Simulation summary

Formula  Space group  System  Method  Remark  Result
6-layer WS2 slab in AbA CaC AbA BcB CaC AbA registry  -  sites labeled bottom to top, uppercase for anions and lowercase for cations  optB86b-vdW  not checked against measurements  van der Waals gap between the facing atomic planes of layers 1 and 2 from the bottom 3.068 Å; van der Waals gap between the facing atomic planes of layers 2 and 3 from the bottom 3.066 Å; van der Waals gap between the facing atomic planes of layers 3 and 4 from the bottom 3.065 Å; van der Waals gap between the facing atomic planes of layers 4 and 5 from the bottom 3.065 Å; van der Waals gap between the facing atomic planes of layers 5 and 6 from the bottom 3.067 Å
the aqueous cleavage of the Si-N bond of SiF3-NHSiH3 (a cluster model of silicon nitride) by HF2⁻ with NH4⁺  -  3 further explicit waters, etchant at 1 mol/L, its parts already together, an alternative to the lowest path found, associative path  ωB97M-V/SMD//B3LYP-D4  this method missed its lab check; rough, as a constrained structure stands in for a saddle; the vibrations don't confirm a saddle; ωB97M-V's Si-N barriers are far below those from measured etch rates  maximum Gibbs energy rise from the reactants or any minimum to a later transition state at 25 °C 34.1 kJ/mol
a Ge vacancy near the interface of Al2O3 on Ge(001)  -  3.3 Å into the Ge from interface 1, the upper (001) face of Ge against Al2O3, at a site bonded to 4 Ge  HSE06  one site in one model; one charge is only metastable; includes a wider rearrangement of the stack; its rebonding leaves an atom further out short of a bond; not converged with the cell's size; this method missed its lab check; includes rebonding  optical (vertical) transition level ε_opt(+1→0) above the valence band edge of Ge -0.01 eV; structural relaxation energy after vertical charging, q = +1 to q = 0 0.32 eV; mass-weighted displacement ΔQ between charge states +1 and 0 3.7 amu^½ Å
hydroxylated (0001) surface of wurtzite ZnO with 5.6 bridging OH groups per nm²  -  surface Zn atom (bonded to 3 O, and to O of the adsorbate; 1.4 Å below the adsorbate-free surface's top heavy atom) beside the adsorbed product of the step O-GaMe2* + H2O → O-GaMe(OH)* + CH4 (earlier: GaMe3 binds at O-H and loses Me as CH4), surface coverage 0.92 nm⁻²  r2SCAN ΔSCF on r2SCAN+rVV10 geometries  its lab check passed, but had no case like this; the slab has an unscreened polarization field; the slab's own field lowers the top's lines by roughly 0.2 eV against the substrate's; its calibration, in a metal, may not carry over; the product may have lower forms  BE(Zn 2p3/2) relative to E_vac of the surface prior to adsorption (single-line experimental calibration) 1024.03 eV
EtSH adsorbed on bare rutile GeO2(110)  -  adsorbed without dissociation, 0.93/nm²  HSE06-D3//r2SCAN+rVV10  not checked against measurements; depends on the slab's thickness  electronic adsorption energy ΔE_ads, exothermic negative -1.63 eV
reaction Al(N(CH3)2)(hfac)* → Al(N(CH3)2)* + hfac* on Al/Cu-terminated θ-CuAl2(101)  -  hfac: hexafluoroacetylacetonate  harmonic transition-state theory on rev-vdW-DF2  this method missed its lab check on barriers; the surface itself rearranges; a much lower path may exist; DFT didn't follow the whole path  200 °C forward rate constant, log10(k/s⁻¹) -3.1; 300 °C forward rate constant, log10(k/s⁻¹) 0.0; 400 °C forward rate constant, log10(k/s⁻¹) 2.1; log10 of the reverse rate constant in s⁻¹ at 300 °C, per site at unit coverages 9.2
monoclinic HfO2  P21/c  sulfur at the oxygen position adjacent to tin at the hafnium position, charge 0, on the O site with 3 Hf at 2.04 to 2.14 Å, atom: Hf with 6 O at 2.04 to 2.28 Å and 1 S at 2.52 Å, 2.5 Å from the defect  PBEsol ΔSCF on r2SCAN geometries  such values missed their lab check, which had only other elements; the frozen core may make Hf's shifts 10 to 20% too large  Hf 4f XPS chemical shift relative to the defect-free host -0.19 eV
4H-SiC (P63mc) with a substitutional S concentration of 1.3×10²¹/cm³ (2.78% of Si lattice sites)  -  neutral dopants in a periodic cell, on a hexagonal site adjacent to 4 C, pure-host r2SCAN lattice, site symmetry m, spin-orbit coupling excluded  r2SCAN  not checked against measurements; another form is close in energy, and other methods may prefer it  mean energy of the S s level in the conduction band (above the valence band edge) 2.66 eV; bottom of the S s level in the conduction band (above the valence band edge) 2.22 eV; top of the S s level in the conduction band (above the valence band edge) 2.93 eV; filling of the S s level in the conduction band 0.0 %; share on S of the S s level in the conduction band 29 %
bare Rh(111)  -  band of the bend of CH bonded to two C and Rh (mixed with the C-C stretch of CH bonded to two C and Rh; the 3rd highest in wavenumber of 6 such; 2 modes per cell) at the reacting site after the step RuCp2 → Ru(C5H5)* + C5H5*, 1.0 nm² cell  rev-vdW-DF2  not checked against measurements; the product may have lower forms  IIR per cell (E ⊥ surface) 0.5 km/mol
amorphous oxide with a metal composition of In:Ga:Zn = 2:2:1  -  O atom (neighbours In at 2.02 Å (which has 5 O), In at 2.11 Å (6 O), In at 2.15 Å (6 O)), non-defective cell, melt-quench realization 8, spectrum broadened by 1 eV, photon energies calibrated using the experimental ZnO peak  r2SCAN with half a core hole  not checked against measurements; a learned potential made the glass  O K-edge absorption cross section at the 1st of 3 peaks 1.14 Mb; O K-edge XAS peak cross-section (peak 2 of 3) 0.91 Mb; oxygen K-edge X-ray absorption cross section at peak 3 of 3 0.45 Mb
shorted capacitor of wurtzite Al0.67Sc0.33N (0001) on Mo(110) and under Ru(0001)  -  8 cation planes thick, ordered alloy with zigzag chains of the rarer cation, bcc Mo and hcp Ru strained to fit the film, abrupt single-domain model, polarized away from the top interface, at the interface that the polarization points away from  r2SCAN+rVV10  not checked against measurements  interplanar distance from the film's interfacial cation layer to the nearest electrode plane 2.53 Å; buckling of the interfacial electrode plane 0.12 Å; areal Bader charge density of the nearer half of the electrode 1.94 e/nm²; Bader atomic charge averaged over the film's outermost N atoms -1.93 e; largest outward offset of the film's N from its terminal cation layer 0.67 Å
wurtzite AlN with Mg on 8.33% of the cation sites and Ti on 8.33% of the cation sites  -  (0001) film at +1% biaxial strain, one quasi-random Al40Mg4Ti4N48 cell, lowest unconstrained path found for polarization reversal in 48 formula units  r2SCAN+rVV10  -  saddle-point volume per cation site 21.85 Å³; c/a (TS) 1.571; calculated band gap (at the transition state) 2.0 eV
SiO2 on Si0.75Ge0.25(001) strained to Si  -  Si dangling bond (backed by two Si and one Ge, a centre of the Pb family) near the interface, 0.9 Å into the Si0.75Ge0.25 from interface 1, total charge 0, reaction: Si-H + H2S → Si-SH + H2  RPBE  one path at one site in one model; the products have a lower arrangement; not checked against measurements  reverse activation energy 1.01 eV
InGaZnO4  P2/m  nitrogen at the oxygen position adjacent to a zinc vacancy, ordered cations, on the O site with 3 In + 1 Zn neighbours (mean 2.12 Å), after electron capture on the O site with 2 Ga + 2 Zn neighbours (mean 1.99 Å), spin 0 μB at +3 and 1 μB at +2  HISS  it has rearranged away from the named sites; the same atoms are lower as another defect; an unsure charge correction; this method missed its lab check  triple donor level (+3/+2) above Ev 2.16 eV; triple donor level (+3/+2) below Ec 1.88 eV
pristine (010) facet of β-phase Ga2O3  -  F atom (bonded to Mo; F-Mo 1.86 Å) of intact adsorbed MoF6, surface coverage 0.73 nm⁻²  r2SCAN ΔSCF on r2SCAN+rVV10 geometries  not checked against measurements; the surface is metastable, as it has a lower form; partly dissociated, with a bond stretched by over 18%; at best metastable, as a reacted form is lower; a bond of the surface opens  ΔBE_initial(F 1s) vs. F bonded to Mo in MoF6(g) -1.91 eV
amorphous In-Zn oxide (In:Zn = 2:1)  -  Zn atom (bonded to 4 O at 1.93 to 2.07 Å), defect-free, quenched sample 3  HSE06 on r2SCAN geometries  such values missed their lab check; a learned potential made the glass  ⁶⁷Zn NQCC (C_Q) 26.7 MHz
bare Co(0001)  -  band of the bend of CH bonded to two C (the 2nd highest in wavenumber of 3 such; one mode per cell) at the reacting site after the step aniline → NHPh* + H* (aniline dissociates at a bond to H), 0.8 nm² cell  r2SCAN+rVV10  not checked against measurements; the product may have lower forms  IIR per cell (E ⊥ surface) 0.4 km/mol
Ta(110) + 0.8 F nm⁻² (terrace)  -  etch step *TaF + *F → TaF2(g) (the Ta is an adatom, and takes F from the terrace), 1.23 nm² slab cell  RPBE//r2SCAN+rVV10  not checked against measurements; a higher saddle may lie on the way  reverse barrier from the adsorbed products 0.99 eV
conversion of the ring species cyclo[CH(CH3)CH2CH2CH2CH2]* to cyclo[C(CH3)CH2CH2CH2CH2]* with release of H* onto Hf/N-terminated HfN(100)  -  -  harmonic transition-state theory on RPBE//rev-vdW-DF2  -  log10 of the reverse rate constant in s⁻¹ at 300 °C, per site at unit coverages -3.7; reactive sticking coefficient at 300 °C (log10) -23.3
amorphous ternary oxide containing indium and zinc in a mole ratio of 1 to 3  -  Zn atom (bonded to 4 O; 3.53 Å from the defect) at an O vacancy holding one H (charge +1; as H on metal; the missing O was bonded to 1 In and 3 Zn; nearest metals Zn at 2.0 Å, Zn at 2.1 Å, In at 2.4 Å, Zn at 2.8 Å and Zn at 3.4 Å)  r2SCAN  not checked against measurements; a learned potential made the glass; without the cell's charged background, about 0.2 eV higher per unit of positive charge; with the core hole its sign may differ  initial-state Zn 1s core-level binding energy shift relative to the Zn average in the defect-free film -0.17 eV; Zn 1s binding energy shift without final-state effects, relative to the same atom in the absence of the defect 0.14 eV
HCOOH(ads) → COOH(ads) + H(ads) on acetylacetonate-covered Ru(0001) (2.5 ligands/nm²)  -  1.59 nm² cell, acac: acetylacetonate  rev-vdW-DF2  this method missed its lab check on clean surfaces' barriers; any barrier to entering the layer is left out; the saddle is mainly another motion than the bond's breaking  transition-state energy referenced to the vapour-phase reactant -0.45 eV
tantalum adatom on iridium (110)  -  -  transition-state theory on PBEsol  the same calculation in r2SCAN+rVV10 missed its lab check on barriers  single-path hopping rate in the second most favourable direction at 25 °C 1.6e-25 s⁻¹; single-path hopping rate in the second most favourable direction at 100 °C 4.4e-18 s⁻¹; single-path hopping rate in the second most favourable direction at 250 °C 1.3e-09 s⁻¹; single-path hopping rate in the second most favourable direction at 400 °C 6.4e-05 s⁻¹
diamond(111), with one H on each top C atom, after adsorbing 6.8 HF per nm²  -  0.88 nm² cell  r2SCAN+rVV10  a rebuilt layer, which a real surface needn't reach; from a provisional projection  mean H-F ICOHP for added H bonded to 1 F -8.93 eV; avg. H-F bond order from ICOBI, added H on 1 F 0.61
Ni(tmeda)Cl2 adsorbed on Ni/Si-terminated NiSi(111) precovered with 5.2 CH3 per nm²  -  1.54 nm² cell, tmeda: tetramethylethylenediamine  RPBE//rev-vdW-DF2  the same calculation in rev-vdW-DF2 missed its lab check on clean surfaces; may be bound too weakly, as this method favours another spin  adsorbate binding energy (negative = attractive) 0.67 eV